DFT results

We ran HSE06 on double perovskite La2NiRuO6 and found that its theoretical bandgap energy is 1.75 eV.
When Mo3GeSi5 (010) in Imm2 (thickness t = 9.6 Å) is calculated with r2SCAN, the E_vac − E_F is 4.73 eV.
When Sn7SiC4Ge4 in Cm is calculated with PET-MAD-S 1.6 (machine-learned potential), the K_0 is 83 GPa.
We ran N12 on neutral interstitial Sc in ScPd5Si in P4/mmm (28-atom supercell, referenced to the pure elements) (remark: doubtful: it includes the strain energy of another functional's geometry) and found that its formation energy E_f is -0.78 eV.
When Nb8Mn in I4/mmm is calculated with optPBE-vdW, the DOS near E_F (about ±0.2 eV) is 1.183 states/eV per atom.
When TiTaNiAu (110) in P4mm (thickness t = 6.7 Å) is calculated with r²SCAN+rVV10, the γ_surf is 2.38 J/m².
When SnAu (110) in Pm-3m (thickness t = 7.4 Å) is calculated with HSE06 (remark: doubtful), the E_vac − E_F is 4.42 eV.
We ran PBEsol on AgPdAl3 in P3m1 and found that its theoretical bandgap energy is 0.00 eV.
We ran optPBE-vdW on Ba2GeNAs in P2_1/m (remark: doubtful: it includes the strain energy of another functional's geometry) and found that its formation energy from the elements is -0.83 eV/atom.
We ran HSE06 on S substituting for Cl (site 3 of 3) in a sheet of VNICl3 (dopant: S, 16.7%) (remark: doubtful) and found that its theoretical maximum gap around the Fermi energy is 1.399 eV, its M_tot per cell is 0.000 μB and its highest spin moment of any atom is 0.000 μB.
We ran WC on Pb substituting for As (site 4 of 4) in Hf2Zr2Ni3As8 in P-4m2 (dopant: Pb, 12.5%) and found that its DOS near E_F (about ±0.4 eV) is 0.509 states/eV per atom.
When vanadium substituting for Ti in 1T-TiS2 (on 1 of 9 sublattice sites) is calculated with r²SCAN+D3(BJ), the a-axis lattice constant is 3.387 Å, the unit-cell edge length c is 5.699 Å, the mean dopant-site bond length (CN = 6) is 2.380 Å and the atomic volume change ΔΩ/Ω_0 is -0.935 %.
When V2W4CN5 in P3m1 is calculated with PBEsol, the K_0 is 384 GPa.
When Ru2PtCuAl2 in Cmmm is calculated with MACE-MPA-0 (machine-learned potential), the G_Hill is 98.63 GPa, the isotropic Young's modulus in the Voigt–Reuss–Hill (VRH) scheme is 255.6 GPa, the Poisson's ratio (Voigt–Reuss–Hill average) is 0.295, the longitudinal sound speed in the polycrystalline material is 5.681 km s⁻¹, the speed of sound (shear waves, polycrystal) is 3.061 km s⁻¹ and the θ_D^el is 426.9 K.
When IrRhZnSn in F-43m is calculated with PBEsol, the K_0 is 208 GPa.
When ZrInSn (001) in Cmcm (thickness t = 8.3 Å) is calculated with HSEsol, the theoretical bandgap energy is 0.00 eV.
When CsNa2Bi in P-3m1 is calculated with r²SCAN+SOC (remark: doubtful: it includes the strain energy of another functional's geometry), the formation energy from the elements is -0.50 eV/atom.
When neutral H in an interstitial position in Ba2F2BrI in P4mm (24 atoms per supercell) is calculated with HSE06, the maximum change in position of a host atom is 0.137 Å.
When ordered W0.75Mo0.25C in P-6m2 is calculated with rev-vdW-DF2, the theoretical bandgap energy is 0.00 eV.
We ran HSE06+D3(BJ) on Br2ICl in C2/m (remark: doubtful: it includes the strain energy of another functional's geometry) and found that its excess enthalpy over a mechanical mixture of Cmcm BrCl and Cmcm BrI is -19.07 meV per atom.
We ran r2SCAN on Co5NiB2 in C2 and found that its D_calc is 8.471 g/cm3, its average nearest-neighbour interatomic distance is 2.091 Å, its a-axis lattice constant is 9.326 Å, its unit-cell edge length b is 8.401 Å, its unit-cell edge length c is 4.198 Å and its β angle of the conventional unit cell is 116.6 deg.
We ran PET-MAD-S 1.6 (machine-learned potential) on La3ScZn4 (110) in P4/mmm (thickness t = 7.4 Å) and found that its γ_surf is 0.91 J/m².
When a neutral Mg-on-In antisite in Mg2In3GaO8 in R-3m (56-atom cell) is calculated with HSE06, the theoretical maximum gap around the Fermi energy is 3.374 eV, the theoretical HOMO-LUMO energy gap ΔE_HL is 0.054 eV, the M_tot per cell is 1 μB and the highest spin moment of any atom is 0.117 μB.
When As substituting for Se (6-fold site) in Sc2Se3 in R-3m (on 1 of 21 sublattice sites) is calculated with r²SCAN+D3(BJ), the substitution energy is 2.05 eV.
We ran r2SCAN on Ca3Pt4Si2 in C2/m and found that its a-axis lattice constant is 10.62 Å, its unit-cell edge length b is 4.251 Å and its unit-cell edge length c is 8.371 Å.
When Ir substituting for Rh in Sc3Rh2In3 in P-62m (on 1 of 6 sublattice sites) is calculated with PBEsol, the DOS near E_F (about ±0.4 eV) is 0.608 states/eV per atom.
When a neutral vacant Ga site (9-fold site) in BaMg6Ga4 in P-6m2 (33 atoms per supercell) is calculated with r2SCAN, the DOS near E_F (about ±0.4 eV) is 0.336 states/eV per atom.
We ran vdW-DF on the (10-10) surface of Rb2NaIrBr6 in P-3m1 (6.4 Å film) and found that its IP is 4.65 eV.
When the (100) surface of Sr3AsBi in Pmmn (4.8 Å film) is calculated with r²SCAN+SOC, the conduction band minimum below the vacuum level is 2.61 eV.
We ran HSE06 on YScCTe (11-20) in P6_3mc (thickness t = 3.7 Å) (remark: doubtful: this k-mesh is coarse for a metal) and found that its conduction band minimum below the vacuum level is 2.37 eV.
When N substituting for O in WTlOBr4 in P-1 (on 1 of 4 sublattice sites) is calculated with HSE06, the DOS near E_F (about ±0.4 eV) is 0.459 states/eV per atom.
When a neutral vacant As site (site 2 of 2) in Rb2As3 in Fmmm (As-rich limit, 30-atom supercell) is calculated with PBEsol, the formation energy E_f is 1.05 eV.